PBEsol ΔSCF on r2SCAN+rVV10 geometries gives a C atom (in a molecule with no bond to the surface; bonded to 2 H, N and C; one of 4 alike) of intact adsorbed SiH2(NEt2)2 on a-SiO2 (4.1 OH/nm²) (at a coverage of 0.69/nm²) (remark: not checked against measurements; one small patch, and a learned potential made the glass; the surface is metastable, as it has a lower form) a core-level C 1s binding-energy shift (relative to C bonded to 2 H, N and C in gaseous SiH2(NEt2)2) of -0.23 eV.